Q: What does HSE give for the arsenic–carbon complex (As$_{C}$–C$_{i}$) in diamond (carbon) (charge +2, spin 1/2, about Cs symmetry, nucleus: C with 3 C at 1.31 to 1.40 Å, part of the defect, 1.31 Å from the atom with the most spin)?
A: The isotropic ¹³C hyperfine coupling constant is -24.4 MHz, the dipolar part of the ¹³C hyperfine interaction, (A∥ − A$_{iso}$)/2 is -2.41 MHz, the Voronoi atomic spin population ρ is 0.001 electrons, the integrated s spin density inside the atomic PAW sphere is -0.003 electrons and the spin-up minus spin-down p occupation in the atom's PAW sphere is -0.010 electrons.